formula & symmetry & method & result \\
\hline
Ca(HF$_{2}$)F & Cmce & r2SCAN & average QTAIM atomic volume of Ca 11.2 Å3; average QTAIM atomic volume of H 0.8 Å3; average QTAIM atomic volume of F 13.6 Å3 \\
Ti3TaGa2C2 & P3m1 & r2SCAN & average QTAIM atomic volume of Ti 9.6 Å3; average QTAIM atomic volume of Ta 13.9 Å3; average QTAIM atomic volume of Ga 21.0 Å3; average QTAIM atomic volume of C 12.5 Å3 \\
HfZrRh$_{2}$Bi$_{2}$ & Pm & r2SCAN & average QTAIM atomic volume of Hf 15.6 Å3; average QTAIM atomic volume of Zr 15.6 Å3; average QTAIM atomic volume of Rh 22.5 Å3; average QTAIM atomic volume of Bi 27.2 Å3 \\
Ba$_{2}$GaGe & Amm2 & r2SCAN & average QTAIM atomic volume of Ba 32.5 Å3; average QTAIM atomic volume of Ga 34.1 Å3; average QTAIM atomic volume of Ge 38.0 Å3 \\
ScTaRh$_{6}$ & Fm-3m & r2SCAN & average QTAIM atomic volume of Sc 9.1 Å3; average QTAIM atomic volume of Ta 12.4 Å3; average QTAIM atomic volume of Rh 15.8 Å3 \\
NbFe$_{4}$Ga & F-43m & r2SCAN & average QTAIM atomic volume of Nb 14.6 Å3; average QTAIM atomic volume of Fe 12.3 Å3; average QTAIM atomic volume of Ga 14.5 Å3 \\
C$_{12}$H$_{13}$NO$_{3}$RuSi & P-1 & r2SCAN+rVV10 & average QTAIM atomic volume of N 12.5 Å3; average QTAIM atomic volume of H 6.8 Å3; average QTAIM atomic volume of Ru 15.1 Å3; average QTAIM atomic volume of Si 4.5 Å3; average QTAIM atomic volume of C 12.0 Å3; average QTAIM atomic volume of O 19.7 Å3 \\
NaZn$_{2}$GaBr$_{6}$ & C2/c & r2SCAN+rVV10 & average QTAIM atomic volume of Na 9.8 Å3; average QTAIM atomic volume of Zn 14.0 Å3; average QTAIM atomic volume of Ga 23.3 Å3; average QTAIM atomic volume of Br 39.5 Å3 \\
Nb$_{12}$AuAl$_{3}$ & Pmmm & r2SCAN & average QTAIM atomic volume of Nb 17.6 Å3; average QTAIM atomic volume of Au 22.6 Å3; average QTAIM atomic volume of Al 15.4 Å3 \\
SrPdIn$_{3}$ & I4mm & r2SCAN & average QTAIM atomic volume of Sr 20.9 Å3; average QTAIM atomic volume of Pd 26.4 Å3; average QTAIM atomic volume of In 27.1 Å3 \\
BaRh$_{2}$B$_{2}$ & Fddd & r2SCAN & average QTAIM atomic volume of Ba 22.7 Å3; average QTAIM atomic volume of Rh 18.1 Å3; average QTAIM atomic volume of B 10.5 Å3 \\
Mn$_{2}$NbGa & Fm-3m & r2SCAN & average QTAIM atomic volume of Mn 13.3 Å3; average QTAIM atomic volume of Nb 16.6 Å3; average QTAIM atomic volume of Ga 16.6 Å3 \\
MgMoO$_{4}$ & P2/c & r2SCAN & average QTAIM atomic volume of Mg 4.7 Å3; average QTAIM atomic volume of Mo 8.9 Å3; average QTAIM atomic volume of O 14.9 Å3 \\
FeCrTe$_{4}$ & P2/m & r2SCAN+rVV10 & average QTAIM atomic volume of Fe 12.4 Å3; average QTAIM atomic volume of Cr 12.0 Å3; average QTAIM atomic volume of Te 32.2 Å3 \\
Sr2(HF)2(HF2)2(PF6)F & P4122 & r2SCAN & average QTAIM atomic volume of Sr 16.1 Å3; average QTAIM atomic volume of P 2.1 Å3; average QTAIM atomic volume of H 0.9 Å3; average QTAIM atomic volume of F 15.4 Å3 \\
RaSr$_{4}$Se$_{5}$ & C2/m & r2SCAN+rVV10 & average QTAIM atomic volume of Ra 31.1 Å3; average QTAIM atomic volume of Sr 20.0 Å3; average QTAIM atomic volume of Se 42.2 Å3 \\
CeHgBr6 & P-31m & r2SCAN+rVV10 & average QTAIM atomic volume of Ce 18.5 Å3; average QTAIM atomic volume of Hg 20.9 Å3; average QTAIM atomic volume of Br 37.7 Å3 \\
Tl$_{2}$S & P31m & r2SCAN+rVV10 & average QTAIM atomic volume of Tl 29.8 Å3; average QTAIM atomic volume of S 27.3 Å3 \\
Zr$_{2}$NiIr & P2$_{1}$/m & r2SCAN & average QTAIM atomic volume of Zr 13.8 Å3; average QTAIM atomic volume of Ni 17.3 Å3; average QTAIM atomic volume of Ir 25.1 Å3 \\
C$_{18}$H$_{12}$ClN$_{2}$O$_{2}$Rh & P-1 & r2SCAN+rVV10 & average QTAIM atomic volume of N 11.2 Å3; average QTAIM atomic volume of H 6.7 Å3; average QTAIM atomic volume of Rh 21.3 Å3; average QTAIM atomic volume of C 10.9 Å3; average QTAIM atomic volume of O 20.1 Å3; average QTAIM atomic volume of Cl 34.8 Å3 \\
Sc2TiTe4 & C2/m & r2SCAN+rVV10 & average QTAIM atomic volume of Sc 11.8 Å3; average QTAIM atomic volume of Ti 12.8 Å3; average QTAIM atomic volume of Te 39.2 Å3 \\
NH4BAsO4F & Cc & r2SCAN+rVV10 & average QTAIM atomic volume of N 14.1 Å3; average QTAIM atomic volume of H 2.6 Å3; average QTAIM atomic volume of B 1.1 Å3; average QTAIM atomic volume of As 7.7 Å3; average QTAIM atomic volume of O 15.3 Å3; average QTAIM atomic volume of F 15.1 Å3 \\
Sc$_{4}$RuGa$_{3}$ & P4/mmm & r2SCAN & average QTAIM atomic volume of Sc 11.5 Å3; average QTAIM atomic volume of Ru 24.3 Å3; average QTAIM atomic volume of Ga 24.8 Å3 \\
Li7NbO6 & R3 & r2SCAN & average QTAIM atomic volume of Li 2.9 Å3; average QTAIM atomic volume of Nb 8.9 Å3; average QTAIM atomic volume of O 16.4 Å3 \\
Sr2MnWO6 & C2/m & r2SCAN+U & average QTAIM atomic volume of Sr 16.1 Å3; average QTAIM atomic volume of Mn 9.3 Å3; average QTAIM atomic volume of W 8.4 Å3; average QTAIM atomic volume of O 13.3 Å3 \\
C$_{6}$H$_{14}$AgClN$_{2}$O$_{4}$ & P2$_{1}$/m & r2SCAN+rVV10 & average QTAIM atomic volume of Ag 23.5 Å3; average QTAIM atomic volume of C 7.5 Å3; average QTAIM atomic volume of O 16.5 Å3; average QTAIM atomic volume of N 12.6 Å3; average QTAIM atomic volume of H 5.3 Å3; average QTAIM atomic volume of Cl 5.4 Å3 \\
Tl$_{2}$ZnGeSe$_{4}$ & I-42m & r2SCAN+rVV10 & average QTAIM atomic volume of Tl 26.8 Å3; average QTAIM atomic volume of Zn 14.5 Å3; average QTAIM atomic volume of Ge 15.3 Å3; average QTAIM atomic volume of Se 30.8 Å3 \\
AgAuZn & Cm & r2SCAN & average QTAIM atomic volume of Ag 16.3 Å3; average QTAIM atomic volume of Au 20.0 Å3; average QTAIM atomic volume of Zn 12.4 Å3 \\
CuSc$_{5}$Se$_{8}$ & F-43m & r2SCAN & average QTAIM atomic volume of Cu 16.3 Å3; average QTAIM atomic volume of Sc 11.2 Å3; average QTAIM atomic volume of Se 33.6 Å3 \\
Ta$_{3}$Ni$_{2}$Si & Fd-3m & r2SCAN & average QTAIM atomic volume of Ta 16.2 Å3; average QTAIM atomic volume of Ni 12.3 Å3; average QTAIM atomic volume of Si 12.7 Å3 \\
La$_{3}$Au$_{4}$Zn$_{4}$ & Immm & r2SCAN & average QTAIM atomic volume of La 22.2 Å3; average QTAIM atomic volume of Au 27.1 Å3; average QTAIM atomic volume of Zn 15.9 Å3 \\
Au$_{2}$GaTa$_{2}$Se$_{4}$ & P3m1 & r2SCAN+rVV10 & average QTAIM atomic volume of Au 24.2 Å3; average QTAIM atomic volume of Ga 12.5 Å3; average QTAIM atomic volume of Ta 13.9 Å3; average QTAIM atomic volume of Se 24.7 Å3 \\